DFT results

| Crystal | Method | Remark | Shortest bond from adsorbate Mo to surface Si [Å] | Shortest bond from adsorbate Mo to surface Mo [Å] | Shortest bond from adsorbate C to surface Si [Å] | Shortest bond from adsorbate C to surface Mo [Å] | Shortest bond from adsorbate O to surface Si [Å] | Longest Mo-C bond length within the adsorbate [Å] |
|---|---|---|---|---|---|---|---|---|
| Mo(CO)4 adsorbed on Si-terminated tetragonal MoSi2(112) | rev-vdW-DF2 | some starts fell apart, so it may be short-lived | 2.74 | 3.16 | 1.89 | 2.13 | 1.74 | 2.33 |